DFT results

crystal; space group; functional; calculated Eg [eV]
MnTa3O6; C2/m, #12; r2SCAN; 0.00